Simulation summary

We ran rVV10 on GeSb2Se2Te2 in R3m and found that its direction-averaged hole mass mh (harmonic mean) is 0.279 mₑ.
When H5As3O10 in P-1 is calculated with PBEsol+D3(BJ) (remark: doubtful), the direction-averaged hole mass mh (harmonic mean) is 5.059 mₑ.
When a sheet of GaS in P-6m2 (1-layer-thick film) is calculated with DFT (LDA), the direction-averaged hole mass mh (harmonic mean) is 3.953 mₑ.
When Sc2AlIn3N6 in Cm is calculated with DFT (r2SCAN) (remark: doubtful), the direction-averaged hole mass mh (harmonic mean) is 1.007 mₑ.
When Ga2AlSbAs2 in Cm is calculated with DFT (PBEsol) (remark: doubtful: the gap is so narrow that the bands may be inverted), the direction-averaged hole mass mh (harmonic mean) is 0.074 mₑ.
When ordered LaSc4Al0.5In0.5N6 in C2/m is calculated with rev-vdW-DF2, the direction-averaged hole mass mh (harmonic mean) is 0.475 mₑ.
When SnBiSbTe4 in R3m is calculated with optB88-vdW (remark: doubtful: the gap is so narrow that the bands may be inverted), the direction-averaged hole mass mh (harmonic mean) is 0.070 mₑ.
We ran BLYP on ordered Al0.5In0.5P0.5As0.25Sb0.25 in Pmm2 (remark: doubtful: the gap is so narrow that the bands may be inverted) and found that its direction-averaged hole mass mh (harmonic mean) is 0.069 mₑ.
When a sheet of SnGeS2 in Pmc21 (1 layer) is calculated with rev-vdW-DF2 (remark: doubtful), the direction-averaged hole mass mh (harmonic mean) is 0.893 mₑ.
When ordered Al0.25Ga0.75F3 in Im-3m is calculated with DFT (PBEsol) (remark: doubtful), the direction-averaged hole mass mh (harmonic mean) is 3.237 mₑ.
We ran rev-vdW-DF2 on ordered W0.25Mo0.75TeS0.25Se0.75 in Pm and found that its direction-averaged hole mass mh (harmonic mean) is 1.534 mₑ and its energy of mixing ΔE_mix (reference states: WMo3S5Se3 and WMo3Te5Se3, both in space group Pm) is 8.577 meV atom⁻¹.
When ordered Cs0.5Rb0.5TlCl3 in F-43m is calculated with PBEsol+D3, the direction-averaged hole mass mh (harmonic mean) is 0.606 mₑ.
We ran DFT (PBEsol) on ordered In0.6Ga0.2Al0.2P0.4As0.6 in Cm and found that its direction-averaged hole mass mh (harmonic mean) is 0.347 mₑ and its energy of mixing ΔE_mix (reference states: In4AlP2As3 and Ga4AlP2As3, both in space group Cm) is 6.829 meV atom⁻¹.
We ran DFT (r2SCAN) on CdAl2SO3 in R-3m and found that its direction-averaged hole mass mh (harmonic mean) is 1.028 mₑ and its energy of mixing ΔE_mix (reference states: CdAl2O4 and CdAl2S4, both in space group Fd-3m) is 182.8 meV atom⁻¹.
When a sheet of GeCrTe3 in R-3 (1-layer-thick film) is calculated with r²SCAN+D3(BJ), the direction-averaged hole mass mh (harmonic mean) is 0.214 mₑ and the maximum local spin moment is 3.318 Bohr magnetons.
When Hf2SnS3Se3 in Cm is calculated with LAK, the direction-averaged hole mass mh (harmonic mean) is 0.556 mₑ.
When Hf2TiS6 in C2/m is calculated with r²SCAN+D3(BJ), the direction-averaged hole mass mh (harmonic mean) is 0.688 mₑ.
We ran DFT (PBE) on ScGaAlInO6 in R3 (remark: doubtful) and found that its direction-averaged hole mass mh (harmonic mean) is 2.598 mₑ.
When Sn3SSe5 in P31m is calculated with DFT (LDA), the direction-averaged hole mass mh (harmonic mean) is 1.090 mₑ.
When ScInGaN3 in P3m1 is calculated with DFT (PBEsol), the direction-averaged hole mass mh (harmonic mean) is 0.649 mₑ, the GH is 104.7 GPa, the aggregate Young's modulus Y (VRH) is 268.1 GPa, the second-order elastic constant C11 is 374.3 GPa and the second-order elastic constant C12 is 140.4 GPa.
When Hf4S4TeSe3 in P1 is calculated with DFT (LDA), the direction-averaged hole mass mh (harmonic mean) is 0.273 mₑ.
We ran DFT (PBEsol) on Cd2SeS in P-4m2 and found that its direction-averaged hole mass mh (harmonic mean) is 0.198 mₑ, its GH is 16.30 GPa, its aggregate Young's modulus Y (VRH) is 44.61 GPa, its energy of mixing ΔE_mix (reference states: CdSe and CdS, both in space group F-43m) is 5.717 meV atom⁻¹, its Hill-averaged Poisson ratio is 0.368 and its longitudinal wave velocity of the polycrystalline aggregate is 3.855 km s⁻¹.
We ran DFT (PBEsol) on Ge2SnN4 in Pm (remark: doubtful) and found that its direction-averaged hole mass mh (harmonic mean) is 3.179 mₑ.
We ran PBE+D3(BJ) on a sheet of InGa2Se2S in Cm (2-layer slab) and found that its direction-averaged hole mass mh (harmonic mean) is 4.208 mₑ.